| Compound | Symmetry | Case | Functional | Remark | Result | expt. |
|---|---|---|---|---|---|---|
| MoSi2N4 on Mo0.75W0.25Te2 | - | - | HSE06 with r²SCAN's spin-orbit shift | - | calculated lower sheet's gap 1.33 eV; calculated upper sheet's gap 2.40 eV | - |
| cubic CsAu(110)/rhombohedral ZnTiO$_{3}$(10$\bar{1}$4) | - | - | r²SCAN+rVV10 | - | work of separation 0.712 J/m²; shortest distance across 2.53 Å; interface dipole -2.20 eV | - |
| F-43m BAs(110) on R-3m AgInO2(01-12) | - | - | r²SCAN+rVV10 with HSE06 band edges | - | valence offset (film less substrate) 1.41 eV; conduction offset (film less substrate) 1.55 eV | - |
| R3m InSe(0001) on P63mc InN(0001)A | - | - | r²SCAN+rVV10 | - | work of separation 0.799 J/m²; shortest distance across 1.95 Å; interface dipole 0.839 eV | - |
| monoclinic AlGa$_{3}$N$_{4}$(010) [wurtzite (11-20)] covered by tetragonal InGaP$_{2}$(100) [zincblende (110)] | - | - | r²SCAN+rVV10 with HSE06 band edges | - | valence offset (film less substrate) 1.38 eV; conduction offset (film less substrate) -0.573 eV | - |
| orthorhombic Cs$_{2}$Se$_{3}$(110)/cubic GaAs(111)B, lattice match 2 | - | - | r²SCAN+rVV10 | - | work of separation 0.740 J/m²; shortest distance across 2.35 Å; interface dipole -1.43 eV | - |
| hexagonal MgTe(10$\bar{1}$0) covered by orthorhombic InS(010) | - | - | r²SCAN+rVV10 with HSE06 band edges | - | valence offset (film less substrate) -0.465 eV; conduction offset (film less substrate) -1.69 eV | - |
| α-quartz-type GaAsO$_{4}$ | - | (01$\bar{1}$2) slab | DFT-r2SCAN | - | surface energy 0.75 J/m2 | - |
| tetragonal Hf$_{3}$Te$_{2}$(001)/monoclinic AlNbO$_{4}$(001) | - | - | r²SCAN+rVV10 | - | shortest distance across 3.39 Å; interface dipole -0.0601 eV | - |
| 8H-ZnS | P6$_{3}$mc, no. 186 | - | HSE06 with spin-orbit coupling where it matters, averaged at 300 K, over all directions | - | mean hole mass in HSE06 1.16 mₑ | ZnS (phase not stated): hole mass = 0.58 m_e |
| orthorhombic PtO$_{2}$(100)/cubic AlAs(110) | - | - | r²SCAN+rVV10 | - | work of separation 2.89 J/m²; shortest distance across 1.76 Å; interface dipole 2.30 eV | - |
| interface between Fe(110) and SrMoO$_{4}$(001) (scheelite structure) | - | - | r²SCAN+rVV10 with HSE06 band edges | - | electron barrier 0.809 eV | - |
| orthorhombic TlPbBi | Cmc2$_{1}$, no. 36 | - | DFT-r2SCAN | - | density 10.41 g/cm³; energy above competing phases -30 meV/atom; cohesive energy 2.44 eV/atom; states at Fermi level 0.34 per eV per atom | - |
| P42/mnm IrO2(101) on C2/m Al2O3(100) | - | - | r²SCAN+rVV10 | this method failed a lab check: work of separation | work of separation 1.34 J/m² | - |
| Pnma GeS(100) on P63/mmc MoS2(0001) | - | - | r²SCAN+rVV10 | - | work of separation 0.419 J/m²; shortest distance across 3.28 Å; interface dipole -0.138 eV | - |
| tetragonal PdS(001) with a hexagonal CrSb(10$\bar{1}$1) overlayer | - | - | r²SCAN+rVV10 with HSE06 band edges | this method failed a lab check: a barrier's change between two metals on one substrate | electron barrier -0.137 eV; hole barrier 1.02 eV | - |